Simulation summary

C22H19NOSe [P1], at 3 GPa | HSE06+D3(BJ) | computed direct band gap: 3.024 eV
calcium dicarbide-II [C2/c, No. 15], on the lattice of EuC2 | HSE12s | computed direct band gap: 4.393 eV
α-CF4 [C2/c] | mBEEF | computed direct band gap: 9.974 eV
beta-silver gallate | TM | computed direct band gap: 0.405 eV; vs measured: band gap 2.1 eV (β)
Mg1 O8 Zn7 [Cm, No. 8], -1.6% biaxial strain in the (100) plane | PBEsol | computed direct band gap: 0.952 eV
LiAlO₂ (lithium aluminium oxide) [I4̄2d, No. 122] | DSH | computed direct band gap: 9.264 eV
C₅H₁₃Cl₃N₂Mg [P2₁, No. 4] | HSE06+D3 | computed direct band gap: 7.069 eV | hole effective mass (harmonic mean over directions): 5.462 mₑ
S4 Sn1 Te1 [P2/m, No. 10] | DD-PBE0 | computed direct band gap: 1.611 eV